| crystal | space group | theory | unscreened free-carrier plasma energy ħω_p [eV] | minimum unscreened ħω_p over polarizations [eV] | lowest-energy plasmon [eV] | plasmonic FOM (−Re ε/Im ε) at 633 nm | percentage of solar radiation absorbed by an opaque slab [%] | luminous transmittance of a 10 nm thick film [%] |
|---|---|---|---|---|---|---|---|---|
| Mg2Zr2Ag | I4/mmm | DFT-r2SCAN | 4.45 | 3.63 | 11.00 | 0.46 | 35 | 21 |
| hexagonal Y-Mg-Pd compound YMg₃Pd₂ | P6/mmm | DFT-r2SCAN | 5.17 | 4.53 | 7.53 | 1.4 | 32 | 49 |